Relaxed structures from a DFT study of the ligand transfer F* + Sn(acac)2 → acac* + SnF(acac), which hands acac to a top Al atom (originally bonded to 2 O and 2 F) on amorphous Al2O3 with 7.2 F per nm²

They can include metastable forms and reference structures, such as a clean host or a free molecule. Learned potentials proposed many of the starting structures, and made any amorphous part.

A slab (Al36C10F8H20O57Sn), relaxed in r2SCAN+rVV10 with the first 52 atoms held:
132
Lattice="10.3634 0 0 -0.0736 10.699 0 0 0 30" pbc="T T F"
H 0.559 4.656 6
H 9.607 0.713 6.199
H 5.632 10.403 6.731
O 0.467 5.129 6.829
O 9.748 10.666 6.761
H 9.216 6.821 7.071
O 5.081 10.394 7.52
H 5.85 3.325 7.611
H 1.074 0.032 7.696
O 8.667 6.339 7.703
O 9.895 2.857 7.856
O 7.309 9.059 7.923
O 7.394 1.112 8.008
O 5.21 2.731 8.013
O 2.407 3.369 8.13
Al 9.449 4.684 8.081
Al 1.776 5.05 8.104
O 2.843 6.349 8.106
Al 8.641 10.293 8.097
O 1.708 0.529 8.281
Al 1.059 2.227 8.485
Al 5.694 1.061 8.626
O 7.882 4.029 8.639
O 9.609 8.793 8.656
Al 8.473 2.212 8.85
Al 5.698 9.097 8.78
Al 8.071 7.672 8.858
O 3.776 9.044 9.201
Al 3.864 3.176 9.336
O 0.419 4.942 9.326
O 9.387 0.712 9.424
Al 3.141 7.388 9.432
O 4.031 1.361 9.509
O 6.329 7.542 9.528
Al 2.936 10.63 9.5
O 5.972 10.427 9.972
Al 6.879 4.149 10.114
O 0.801 2.328 10.245
O 5.134 4.168 10.174
Al 10.305 8.272 10.16
O 1.593 7.613 10.329
O 9.011 7.104 10.36
O 7.605 2.534 10.503
O 2.728 4.054 10.619
Al 0.226 0.58 10.739
O 4.096 6.629 10.674
Al 0.954 4.024 10.781
O 1.936 10.629 10.955
O 7.274 5.504 11.122
Al 5.875 6.843 11.183
O 9.971 9.604 11.252
Al 4.009 4.947 11.604
Al 5.934 10.085 11.644
Al 8.882 5.88 11.709
O 10.04 4.486 11.924
Al 2.006 7.361 12.036
Al 8.084 1.854 12.072
O 9.795 1.293 12.219
O 6.373 8.432 12.218
O 2.38 5.77 12.426
O 6.967 0.57 12.512
O 4.447 10.558 12.54
O 5.284 5.869 12.57
O 0.345 7.512 12.693
Al 2.616 10.464 12.684
Al 10.065 9.191 12.939
O 2.348 1.563 13.149
O 2.806 8.576 13.086
O 8.015 3.154 13.237
O 3.693 3.97 13.176
Al 0.628 1.323 13.558
O 8.695 5.868 13.552
O 0.908 10.28 13.599
Al 9.582 4.133 13.821
Al 5.559 0.531 13.89
O 8.83 8.551 13.943
O 5.451 2.276 14.013
Al 3.646 2.446 14.037
Al 2.427 4.969 14.026
Al 7.077 8.552 13.95
Al 5.221 5.937 14.274
Al 10.116 6.811 14.272
O 0.678 5.222 14.399
O 10.325 2.561 14.555
Al 6.884 3.133 14.625
O 6.504 10.061 14.735
O 3.524 6.285 14.809
O 6.518 7.097 14.78
Al 2.839 7.927 14.75
F 3.932 0.729 14.866
O 6.164 4.689 15.068
F 1.129 7.723 15.176
F 2.751 3.43 15.269
Al 7.674 5.715 15.345
O 8.597 4.144 15.455
F 9.248 0.438 15.746
O 7.425 1.908 15.811
F 9.17 6.733 15.848
Al 9.174 2.401 15.944
F 3.493 8.876 15.932
Al 7.453 0.104 16.238
F 7.828 8.987 16.465
O 5.738 0.179 16.992
H 5.378 3.865 17.159
O 7.287 6.116 17.293
F 9.781 2.554 17.493
H 3.317 0.323 17.62
H 3.724 2.017 17.573
H 7.03 3.623 17.711
C 6.095 4.132 17.937
O 8.131 0.189 18.027
C 6.283 5.605 17.981
Sn 8.445 7.889 18.05
C 5.355 0.752 18.055
C 3.899 1.09 18.13
H 3.782 8.849 18.283
C 5.4 6.366 18.714
O 6.501 8.456 18.778
H 5.703 3.785 18.892
C 5.446 7.762 18.896
C 7.585 0.745 19.043
C 6.232 1.067 19.105
H 4.538 5.845 19.108
H 3.551 1.236 19.152
C 4.198 8.497 19.236
H 3.459 7.852 19.708
H 9.259 1.746 19.815
H 4.418 9.368 19.851
H 5.843 1.537 19.997
C 8.507 1.041 20.181
H 9.038 0.131 20.469
H 7.99 1.453 21.045
